Crystal & Space group & Theory & Result \\
\hline
C$_2$H$_4$CdCl$_2$N$_4$ & P2$_1$/c & r2SCAN+rVV10 & elastic constant C$_{11}$ 34.4 GPa; elastic constant C$_{12}$ 18.8 GPa; elastic constant C$_{13}$ 21.4 GPa; elastic constant C$_{22}$ 65.3 GPa; elastic constant C$_{23}$ 25.0 GPa; elastic constant C$_{33}$ 74.6 GPa \\
Nb6VSn & Pm-3 & r2SCAN & density of states at the Fermi level with spin-orbit coupling 0.69 per eV per atom \\